First-principles data

Within one-shot HSE06 on r2SCAN+rVV10 orbitals and geometries, an antipolar Pbca Hf0.5Zr0.5O2 (011) slab in vacuum (8 cation layers) (indexed using lattice parameters 10.0, 5.2 and 5.1 Å, alternating planes of hafnium and zirconium, uptake of 3 H2O per 73 Å² cell on each face) (remark: not checked against measurements; sensitive to the arrangement of H) is found to have an ionisation energy change ΔIE from the bare film (bulk band-edge reference, two-face average) of -0.10 eV.